Simulation summary

Calculations on BaCu2O2 [No. 21] (temperature: 300) with PET-MAD, anharmonic (SCPH), static frequency at 300 K (on a structure that the potential relaxed and DFT didn't) yield a static frequency of the lowest Γ-point optical phonon at 300 K from SCPH with a machine-learned potential of 35 cm-1. With PET-MAD, anharmonic (SCPH), static frequency at 300 K, on a structure that the potential relaxed and DFT didn't, we obtain for NaBeN [Pnma] (temperature: 300) a static frequency of the lowest Γ-point optical phonon at 300 K from SCPH with a machine-learned potential of 72 cm-1. Calculations on CsRbSn2I6 [No. 225] (temperature: 300) with PET-OMAD, anharmonic (SCPH), static frequency at 300 K, on a structure that the potential relaxed and DFT didn't yield a static frequency of the lowest Γ-point optical phonon at 300 K from SCPH with a machine-learned potential of -14 cm-1. Calculations on KBeH3 [No. 62] (temperature: 300) with PET-OMAD, anharmonic (SCPH), static frequency at 300 K (on a structure that the potential relaxed and DFT didn't) yield a static frequency of the lowest Γ-point optical phonon at 300 K from SCPH with a machine-learned potential of -34 cm-1. With PET-MAD, anharmonic (SCPH), static frequency at 300 K, on a structure that the potential relaxed and DFT didn't, we obtain for BaHg2Sn2 [I4/mmm] (temperature: 300) a static frequency of the lowest Γ-point optical phonon at 300 K from SCPH with a machine-learned potential of 30 cm-1. Calculations on CrThP2O8 [No. 2] (temperature: 300) with PET-OMat, anharmonic (SCPH), static frequency at 300 K, on a structure that the potential relaxed and DFT didn't yield a static frequency of the lowest Γ-point optical phonon at 300 K from SCPH with a machine-learned potential of 75 cm-1. With PET-MAD, anharmonic (SCPH), static frequency at 300 K, on a structure that the potential relaxed and DFT didn't, we obtain for CsAsF6 [No. 148] (temperature: 300) a static frequency of the lowest Γ-point optical phonon at 300 K from SCPH with a machine-learned potential of 59 cm-1. Calculations on Ag2Pb3Se4 [No. 166] (temperature: 300) with PET-MAD, anharmonic (SCPH), static frequency at 300 K, on a structure that the potential relaxed and DFT didn't yield a static frequency of the lowest Γ-point optical phonon at 300 K from SCPH with a machine-learned potential of 26 cm-1.